First-principles data

r²SCAN ΔSCF predicts that an In atom (neighbours O at 2.03, 2.07, 2.11, 2.23 and 2.40 Å; nearest metal Ga at 3.02 Å) in low-density a-InGaZnO<sub>4</sub> model with ρ = 4.75 g·cm⁻³ (defect-free quenched configuration #1) (remark: not checked against measurements; a learned potential made the glass) has a core-level In 3d binding-energy shift (relative to its element's mean in the defect-free film) of -0.02 eV.
PBEsol ΔSCF on r²SCAN+rVV10 geometries predicts that a C atom (in a molecule with no bond to the surface; bonded to N and 2 C; C-N 1.38 Å, C-C 1.40 to 1.41 Å) of intact adsorbed benzotriazole on amorphous SiO<sub>2</sub> with 4.1 Si-CH<sub>3</sub> groups/nm² (θ = 0.69 nm⁻²) (remark: not checked against measurements; one small patch, and a learned potential made the glass) has a core-level C 1s binding-energy shift (relative to C bonded to N and 2 C in gaseous benzotriazole, 1.38, 1.40 and 1.41 Å from its heavy neighbours) of -1.26 eV.
rev-vdW-DF2 gives the elementary step cyclo[CH(CH<sub>2</sub>CH<sub>3</sub>)CH<sub>2</sub>CH<sub>2</sub>CH<sub>2</sub>CH<sub>2</sub>CH<sub>2</sub>]* → cyclo[C(CH<sub>2</sub>CH<sub>3</sub>)CH<sub>2</sub>CH<sub>2</sub>CH<sub>2</sub>CH<sub>2</sub>CH<sub>2</sub>]* + H* on the Ru(10-11) surface a C-H distance in the transition state (breaking bond) of 1.58 Å, a magnitude of the transition state's imaginary frequency (rigid slab) of 898 cm-1, a net Bader charge on the adsorbate in the transition state of -0.12 e and a zero-point correction to the forward barrier of -0.16 eV.
PBEsol (partly with r²SCAN force constants) + T-matrix and Boltzmann transport gives a substitutional Fe impurity at the Hf site (FeHf) in monoclinic hafnium dioxide (P2<sub>1</sub>/c) (1 × 10^20 defects per cm^3, each with charge -1 and 5 unpaired electrons, no scattering by free carriers, mean over crystal directions) (remark: the same calculation in r2SCAN missed its lab check on dopants that give free carriers; the defect's scattering is probably a little low; leaves out scattering by the defect's spin or reorientation; the host's anharmonic force constants fit less well than usual) a lattice thermal conductivity at 300 K (with only the defect's force-constant change) of 10.6 W/(m K).